crystal  symmetry  system  functional  remark  result
PtSnO4  I4_1md, no. 109  n-type carriers  HSE06+SOC  -  Seebeck coefficient S at T = 600 K and doping concentration 1e+18 cm⁻³ -602 μV/K; Seebeck coefficient S at T = 600 K and doping concentration 1e+19 cm⁻³ -406 μV/K; Seebeck coefficient S at T = 600 K and doping concentration 1e+20 cm⁻³ -224 μV/K; Seebeck coefficient S at T = 600 K and doping concentration 1e+21 cm⁻³ -111 μV/K
murdochite-type Ni6MnO8  -  -  r²SCAN+U  -  single-axis rms displacement u_rms (Ni, 0 K) 0.038 Å; single-axis rms displacement u_rms (Mn, 0 K) 0.034 Å; single-axis rms displacement u_rms (O, 0 K) 0.051 Å
MgTiRhAl  F-43m, no. 216  positive charge carriers (holes)  r²SCAN+SOC  The undoped crystal's own electrons and holes change the coefficient by 10 μV/K or more up to 10¹⁸ per cm³ at 600 K and up to 10¹⁹ at 900 K, and the second set's often at heavier doping and lower temperature too. Those values hang on the gap, and on giving electrons and holes the same relaxation time. HSE06 gives these bands a gap of 1.11 eV  Seebeck coefficient S at T = 900 K and doping concentration 1e+18 cm⁻³ 122 μV/K; Seebeck coefficient S at T = 900 K and doping concentration 1e+19 cm⁻³ 437 μV/K; Seebeck coefficient S at T = 900 K and doping concentration 1e+20 cm⁻³ 488 μV/K; Seebeck coefficient S at T = 900 K and doping concentration 1e+21 cm⁻³ 295 μV/K
BaCaAl4O8  Imm2, no. 44  -  HSE  -  electronic dielectric constant 2.83; refractive index n 1.68; linear birefringence 0.016; sub-bandgap reflectance 0.065; clamped-ion polarisability 16.6 Å³ per formula unit
LaNiBi  F-43m, no. 216  temp. 300 K  r²SCAN  -  cutoff frequency for 50% of the phonon heat transport in 100 nm grains 68 1/cm; cutoff frequency for 90% of the phonon heat transport in 100 nm grains 98 1/cm
Ba3NiTa2O9  P-3m1, no. 164  -  r²SCAN+U  -  specific heat cv at 298 K 0.311 J/(g K)
Ca3B2N4  Pnnm, no. 58  temp. 300 K  r²SCAN  -  third-order force as a percentage of the second-order force for classical thermal displacements 16; 100 × τ_4ph⁻¹/τ_total⁻¹ for heat-carrying modes 11; wave-like tunneling share of κL in percent 39
Cd4Be3Si3O12Te  P-43n, no. 218  -  r²SCAN  -  highest thickness-shear piezoelectric coupling K² 1.1 %; largest effective e31 of a substrate-clamped film 0.23 C m⁻²; maximum piezoelectric energy-harvesting figure of merit (FOM) 0.71 GPa
CuRhGeS4  Imma, no. 74  -  r²SCAN  -  mean onsite force constant of the copper atoms 71 N/m; mean onsite force constant of the rhodium atoms 309 N/m; mean onsite force constant of the germanium atoms 165 N/m; mean onsite force constant of the sulfur atoms 178 N/m
IrS2  Pnma, no. 62  positive charge carriers (holes)  r²SCAN+SOC  The undoped crystal's own electrons and holes change the coefficient by 10 μV/K or more up to 10¹⁸ per cm³ at 600 K and up to 10²⁰ at 900 K, and the second set's often at heavier doping and lower temperature too. Those values hang on the gap, and on giving electrons and holes the same relaxation time. r2SCAN usually makes a gap too narrow. HSE06 gives these bands a gap of 1.11 eV  Seebeck coefficient S at T = 300 K and doping concentration 1e+18 cm⁻³ 637 μV/K; Seebeck coefficient S at T = 300 K and doping concentration 1e+19 cm⁻³ 439 μV/K; Seebeck coefficient S at T = 300 K and doping concentration 1e+20 cm⁻³ 243 μV/K; Seebeck coefficient S at T = 300 K and doping concentration 1e+21 cm⁻³ 77 μV/K
ordered MgTe0.5Se0.5  P3m1, no. 156  positive charge carriers (holes)  r²SCAN+SOC  -  Seebeck coefficient S at T = 600 K and doping concentration 1e+18 cm⁻³ 578 μV/K; Seebeck coefficient S at T = 600 K and doping concentration 1e+19 cm⁻³ 380 μV/K; Seebeck coefficient S at T = 600 K and doping concentration 1e+20 cm⁻³ 188 μV/K; Seebeck coefficient S at T = 600 K and doping concentration 1e+21 cm⁻³ 57 μV/K
Cu2MgTiSe4  I-42m, no. 121  n-type carriers  HSE06+SOC  -  Seebeck coefficient S at T = 300 K and doping concentration 1e+18 cm⁻³ -518 μV/K; Seebeck coefficient S at T = 300 K and doping concentration 1e+19 cm⁻³ -324 μV/K; Seebeck coefficient S at T = 300 K and doping concentration 1e+20 cm⁻³ -163 μV/K; Seebeck coefficient S at T = 300 K and doping concentration 1e+21 cm⁻³ -69 μV/K
La2AgCuO2S2  P-4m2, no. 115  n-type carriers  r²SCAN+SOC  -  (PF/τ)_max (300 K) 2.5 ×10¹⁰ W/(m K² s); (PF/τ)_max (600 K) 6.3 ×10¹⁰ W/(m K² s); (PF/τ)_max (900 K) 10 ×10¹⁰ W/(m K² s)
KYGeS4  P2_1, no. 4  temp. 600 K  r²SCAN+rVV10  -  median group velocity of heat-carrying phonons along the direction of lowest thermal conductivity 1.3 km s⁻¹; median lifetime of phonons carrying heat along the worst-conducting direction 4.0 ps
CaCu5-type YCu5  P6/mmm, no. 191  -  r²SCAN  -  temperature coefficient of resistivity at 300 K 0.35 % per K; electrical resistivity at 77 K 1.5 micro-ohm cm; resistivity of a 8 nm nanowire along the most favorable of the three axes at 300 K 11 micro-ohm cm; current-weighted MFP at 300 K 12 nm; Drude relaxation time at 300 K 15 fs; κe (Wiedemann–Franz, 300 K) 85 W/m·K
YInTeS  R3m, no. 160  -  r²SCAN+rVV10 and r²SCAN  -  Fröhlich polaron coupling constant for holes 0.835; hole polaron binding energy 20 meV; polaron-renormalised hole mass 0.33 m_e; average LO phonon energy 24 meV